{"compound": "ordered Si0.3Ge0.7", "space_group": "No. 160", "system": "neutral Ge on the Si site (site 3 of 3), 40-atom cell", "method": "DFT-PBEsol", "average outward movement of the atoms coordinating the defect site [Å]": 0.036, "largest atomic shift in the host crystal [Å]": 0.044}
{"compound": "SiTiY", "space_group": "No. 129", "system": "neutral vacancy on the Ti sublattice, 24-atom cell", "method": "DFT-PBE", "average outward movement of the atoms coordinating the defect site [Å]": -0.020, "largest atomic shift in the host crystal [Å]": 0.129}
{"compound": "ordered AlP0.4As0.6", "space_group": "No. 160", "system": "neutral Al on the P site (site 2 of 2), 70-atom cell", "method": "DFT-PBE", "average outward movement of the atoms coordinating the defect site [Å]": 0.167, "largest atomic shift in the host crystal [Å]": 0.186}
{"compound": "ordered HgTe0.25S0.75", "space_group": "No. 215", "system": "neutral vacancy on the Hg sublattice, 32-atom cell", "method": "DFT-PBEsol", "average outward movement of the atoms coordinating the defect site [Å]": -0.213, "largest atomic shift in the host crystal [Å]": 0.608}
{"compound": "ordered AlP0.5Sb0.5", "space_group": "No. 115", "system": "neutral Al on the Sb site, 32-atom cell", "method": "DFT-PBEsol", "average outward movement of the atoms coordinating the defect site [Å]": -0.050, "largest atomic shift in the host crystal [Å]": 0.195}
{"compound": "CdHg2Te4Zn", "space_group": "No. 82", "system": "neutral Zn on the Hg site (site 2 of 2), 32-atom cell", "method": "DFT-PBEsol", "average outward movement of the atoms coordinating the defect site [Å]": -0.143, "largest atomic shift in the host crystal [Å]": 0.145}
{"compound": "N2TaTi", "space_group": "No. 164", "system": "neutral Ti on the Ta site, 36-atom cell", "method": "DFT-PBE", "average outward movement of the atoms coordinating the defect site [Å]": -0.026, "largest atomic shift in the host crystal [Å]": 0.061}
{"compound": "AlCu2GaO4", "space_group": "No. 164", "system": "neutral vacancy on the Ga sublattice, 32-atom cell", "method": "DFT-PBEsol", "average outward movement of the atoms coordinating the defect site [Å]": 0.110, "largest atomic shift in the host crystal [Å]": 0.128}
{"compound": "MoReS8Sn2", "space_group": "No. 25", "system": "neutral Re on the Sn site (site 1 of 2), 24-atom cell", "method": "rev-vdW-DF2", "average outward movement of the atoms coordinating the defect site [Å]": -0.206, "largest atomic shift in the host crystal [Å]": 0.352}
{"compound": "As2O8Sr3", "space_group": "No. 166", "system": "neutral vacancy on the O sublattice (3-fold site), 52-atom cell", "method": "DFT-r2SCAN", "average outward movement of the atoms coordinating the defect site [Å]": -0.177, "largest atomic shift in the host crystal [Å]": 0.292}
{"compound": "Pt4GeSi3", "space_group": "Pmn21", "system": "neutral Pt vacancy (site 3 of 3), 32-atom cell", "method": "DFT-PBEsol", "average outward movement of the atoms coordinating the defect site [Å]": -0.105, "largest atomic shift in the host crystal [Å]": 0.225}
{"compound": "Ge9Si2Sn", "space_group": "No. 156", "system": "neutral Sn on the Ge site (site 5 of 9), 36-atom cell", "method": "DFT-PBEsol", "average outward movement of the atoms coordinating the defect site [Å]": 0.132, "largest atomic shift in the host crystal [Å]": 0.133}